{"formula": "hydroxylated α-Al2O3(0001), with 15.3 bridging OH per nm²", "case": "reaction O-H* + O-Ga(OH)2* → (O)2Ga(OH)* + H2O (condensation; following O-H* + GaMe3 → O-GaMe2* + CH4 and then O-GaMe2* + H2O → O-GaMe(OH)* + CH4 and then O-GaMe(OH)* + H2O → O-Ga(OH)2* + CH4; the grafted Ga is bonded to one O and one OH of the surface), 1.37 nm² cell", "xc": "r2SCAN+rVV10", "saddle-point distance R(H···O) of the bond formed in the reaction [Å]": 1.21, "saddle-point distance R(O···H) of the bond broken in the reaction [Å]": 1.23, "saddle-point distance R(Ga···O) of the bond broken in the reaction [Å]": 2.00, "lower limit for the imaginary reaction-coordinate frequency of the activated complex [1/cm]": 818}